Calculations on the reaction of Br₂ with Si(OH)₃(SiH₃) in water to give SiBr(OH)₃ and SiH₃Br (undissociated molecules at 1 mol/L in pure water, no explicit solvent) with ωB97M-V/C-PCM//B3LYP-D4 (remark: checked against only a few measurements) yield a Gibbs energy of reaction at 25 °C of -300.3 kJ/mol.

With r2SCAN-D4/SMD//B3LYP-D4, we obtain for the reaction of S(O)₂(OH)(OOH) with SiH₂(GeH₃)₂ in water to give H₂SO₄ and SiH₂(GeH₃)(OGeH₃) (undissociated molecules at 1 mol/L in pure water, no explicit solvent) (remark: checked against only a few measurements) a Gibbs energy of reaction at 25 °C of -422.1 kJ/mol.

With ωB97M-V/C-PCM//B3LYP-D4, we obtain for the aqueous-phase reaction between Si(NH₂)₄ and H₂SO₄ giving Si(NH₂)₃(OS(O)₂(OH)) and NH₃ (undissociated molecules at 1 mol/L in pure water, no explicit solvent) (remark: checked against only a few measurements) a Gibbs energy of reaction at 25 °C of -120.3 kJ/mol.

Calculations on the reaction of SiF₂(OSiH₃)₂ with H₂O₂ in water to give SiF₂(OOH)(OSiH₃) and SiH₃(OH) (undissociated molecules at 1 mol/L in pure water, no explicit solvent) with PBE0-D3(BJ)/SMD//B3LYP-D4 (remark: checked against only a few measurements) yield a Gibbs energy of reaction at 25 °C of 44.4 kJ/mol.

With DLPNO-CCSD(T)/CBS//B3LYP-D4 plus ωB97M-V/SMD solvation, we obtain for the reaction of H₂O₂ with Si(OH)(AsH₂)(SiH₃)₂ in water to give H₂O and Si(OH)(AsH₂)(SiH₃)(OSiH₃) (undissociated molecules at 1 mol/L in pure water, no explicit solvent) (remark: checked against only a few measurements) a Gibbs energy of reaction at 25 °C of -531.1 kJ/mol.

With DLPNO-CCSD(T)/CBS//B3LYP-D4 plus ωB97M-V/SMD solvation, we obtain for the reaction of Si(CH₃)(NH₂)₂(NHSiH₃) with HF in water to give SiF(CH₃)(NH₂)₂ and SiH₃(NH₂) (undissociated molecules at 1 mol/L in pure water, no explicit solvent) (remark: checked against only a few measurements; the continuum hydrates HF too weakly) a Gibbs energy of reaction at 25 °C of -84.4 kJ/mol.

Calculations on the aqueous reaction H2O + [B(OH)3(OSiH3)]⁻ → [B(OH)4]⁻ + SiH3(OH) (undissociated molecules at 1 mol/L in pure water, no explicit solvent) with ωB97M-V/C-PCM//B3LYP-D4 (remark: checked against only a few measurements) yield a Gibbs energy of reaction at 25 °C of 11.4 kJ/mol.

With ωB97M-V/SMD//B3LYP-D4, we obtain for the reaction of Hf(OH)₃(OHf(OH)₃) with NH₂OH in water to yield Hf(OH)₃(ONH₂) and Hf(OH)₄ (undissociated molecules at 1 mol/L in pure water, no explicit solvent) (remark: checked against only a few measurements) a Gibbs energy of reaction at 25 °C of -9.8 kJ/mol and an electronic energy of reaction of 1.2 kJ/mol.